{"compound": "MgCl2(10-14)", "system": "ligand transfer Cl* + Htfac → tfac* + HCl (tfac = trifluoroacetylacetonate), which hands tfac to a top Mg atom (originally bonded to 5 Cl), 1.56 nm² cell", "method": "r2SCAN+rVV10", "remark": "the saddle may be that of another motion", "Bader charge of the reacting Cl atom in the activated complex [e]": -0.33, "Bader charge of the reacting H atom in the activated complex [e]": 0.34, "Bader charge of the reacting O atom in the activated complex [e]": -1.32}